Computed values

hexagonal Cl₂GdH (No. 194)
functional: r2SCAN+rVV10
bulk elastic modulus: 31 GPa

K2ZrO3 (Pnma)
functional: r²SCAN
bulk elastic modulus: 50 GPa

double perovskite Ca₂InO₆Ta
functional: r²SCAN
bulk elastic modulus: 165 GPa

perovskite neodymium chromite
functional: r2SCAN+U+rVV10
bulk elastic modulus: 198 GPa